First-principles data

Calculations on AgNO3 (R3c) with BSE on r2SCAN yield a linear dichroism in O K-edge XAS of 6.87 Mb and an E_CBM − E_peak for the first O K-edge XANES peak (BSE) of 3.0 eV.